Calculations on nitrogen at the oxygen position (site 4 of 4) in Hf2TiSnO8 (P2, #3) (1 out of 32) with DFT (PBE) yield a cell length a of 5.591 Å, a b of 5.593 Å, a c-axis length of 5.954 Å, a ⟨dNN⟩ (dopant site, 3-fold coordination) of 2.097 Å and a ΔV/V (per-atom volumes) of 0.458 %.

With DFT (PBEsol), we obtain for Sc3InN4 (C2/m) a cell length a of 11.09 Å, a b of 6.378 Å, a c-axis length of 5.546 Å and a lattice parameter β (conventional cell) of 109.5 deg.

Calculations on Sn substituting for As in InAlAs2 (P-3m1) (25% Sn) with DFT (r2SCAN) yield a cell length a of 3.851 Å, a c-axis length of 6.946 Å, a ⟨dNN⟩ (dopant site, 6-fold coordination) of 3.117 Å and a ΔV/V (per-atom volumes) of 7.696 %.

With DFT (PBE), we obtain for ordered Hg0.5Zn0.5S0.75Se0.25 (P3m1, #156) a cell length a of 4.082 Å, a c-axis length of 13.47 Å, a crystallographic density Dx of 6.040 g/cm^3, a mean distance to the closest neighbouring atom of 2.469 Å and a minimum interatomic distance of 2.339 Å.

With DFT (PBEsol), we obtain for Cd3HgSTe3 (Pm) a cell length a of 7.342 Å, a b of 4.469 Å and a c-axis length of 7.761 Å.

Calculations on strontium at the barium position in BaTiO3 (BTO) (Pm, #6) (1 out of 6) with DFT (PBEsol) yield a cell length a of 4.006 Å, a b of 3.952 Å, a c-axis length of 4.001 Å, a ⟨dNN⟩ (dopant site, 12-fold coordination) of 2.793 Å and a ΔV/V (per-atom volumes) of -1.408 %.

Calculations on BiSb3Se6 (Cm) with r2SCAN+D3(BJ) yield a cell length a of 7.019 Å, a b of 4.053 Å and a c-axis length of 19.47 Å.

With DFT (PBEsol), we obtain for Rb2BrI (P4/mmm) a cell length a of 5.022 Å and a c-axis length of 7.102 Å.

With DFT (PBEsol), we obtain for Ge3Si3N8 (Pm) a cell length a of 7.822 Å, a b of 2.996 Å, a c-axis length of 7.847 Å and a lattice parameter β (conventional cell) of 119.9 deg.

With DFT (PBEsol), we obtain for iron at the silicon position in ordered MgGe0.5Si0.5N2 (P21, #4) (1 out of 4) a cell length a of 5.403 Å, a b of 5.096 Å, a c-axis length of 6.585 Å, a ⟨dNN⟩ (dopant site, 4-fold coordination) of 1.866 Å and a ΔV/V (per-atom volumes) of 1.247 %.

Calculations on IrCuAl4 (I422, #97) with DFT (PBEsol) yield a cell length a of 6.027 Å, a c-axis length of 4.957 Å, a crystallographic density Dx of 6.708 g/cm^3, a mean distance to the closest neighbouring atom of 2.545 Å and a minimum interatomic distance of 2.479 Å.

With DFT (PBEsol), we obtain for Sc2GeSiO7 (Cm) (remark: doubtful) a cell length a of 6.477 Å.

With DFT (PBEsol), we obtain for CdSiN2 (R3m) a cell length a of 3.130 Å, a c-axis length of 17.12 Å, a crystallographic density Dx of 5.782 g/cm^3, a mean distance to the closest neighbouring atom of 1.831 Å and a minimum interatomic distance of 1.631 Å.

Calculations on fluorine at the oxygen position in ZnO (zinc oxide) (I4/mmm, #139) (-0.8% biaxial strain in the (001) plane, 1/16 doping) with DFT (PBEsol) yield a cell length a of 2.998 Å, a c-axis length of 4.370 Å, a ⟨dNN⟩ (dopant site, 6-fold coordination) of 2.236 Å and a ΔV/V (per-atom volumes) of 1.694 %.

Calculations on Y6GaB2Pb (P4/mmm, #123) with DFT-LDA yield a cell length a of 4.896 Å, a c-axis length of 9.795 Å, a crystallographic density Dx of 5.884 g/cm^3, a mean distance to the closest neighbouring atom of 2.642 Å and an average distance from B to its 6 nearest neighbors of 2.449 Å.

Calculations on In5Sn (R32) (under +2% of biaxial strain in the (0001) plane) with DFT (PBEsol) yield a cell length a of 5.919 Å and a c-axis length of 15.58 Å.

With DFT (PBE), we obtain for Fe substituting for Ni in PtNiSi2 (Pmn21) (25% Fe) a cell length a of 3.477 Å, a b of 5.367 Å, a c-axis length of 5.913 Å, a ⟨dNN⟩ (dopant site, 10-fold coordination) of 2.567 Å and a ΔV/V (per-atom volumes) of -0.662 %.

Calculations on Fe2CoNi (P4/mmm, #123) with DFT-LDA yield a cell length a of 2.855 Å, a c-axis length of 5.194 Å, a crystallographic density Dx of 8.998 g/cm^3, a mean distance to the closest neighbouring atom of 2.399 Å and a minimum interatomic distance of 2.398 Å.

Calculations on CoFe (R-3m, #166) with DFT (PBE) yield a cell length a of 2.534 Å and a c-axis length of 12.23 Å.

Calculations on IrCo2Ni (P21/m, #11) with DFT (PBE) yield a cell length a of 5.140 Å, a b of 2.612 Å, a c-axis length of 7.140 Å, a crystallographic density Dx of 12.78 g/cm^3, a mean distance to the closest neighbouring atom of 2.495 Å and a lattice parameter β (conventional cell) of 90.34 deg.

With DFT (PBEsol), we obtain for fluorine at the oxygen position in RuO2 (ruthenium(IV) oxide) (P42/mnm, #136) (F doping level: 25%) a cell length a of 4.578 Å, a c-axis length of 3.084 Å, a ⟨dNN⟩ (dopant site, 3-fold coordination) of 2.125 Å and a ΔV/V (per-atom volumes) of 4.547 %.

Calculations on indium at the cadmium position in CdZn2O3 (P3m1, #156) (1 out of 4) with DFT (PBE) yield a cell length a of 3.370 Å, a c-axis length of 8.398 Å, a ⟨dNN⟩ (dopant site, 4-fold coordination) of 2.097 Å and a ΔV/V (per-atom volumes) of 0.177 %.

Calculations on GaAl2P3 (P3m1, #156) with DFT (PBE) yield a cell length a of 3.894 Å and a c-axis length of 9.532 Å.

With DFT (PBEsol), we obtain for sulfur at the phosphorus position (next to 1 Ge, 2 Mg and 1 Zn) in Mg2ZnSi2GeP6 (Cm, #8) (S doping level: 16.7%) a cell length a of 6.663 Å, a b of 11.70 Å, a c-axis length of 6.400 Å, a ⟨dNN⟩ (dopant site, 4-fold coordination) of 2.380 Å and a ΔV/V (per-atom volumes) of 0.128 %.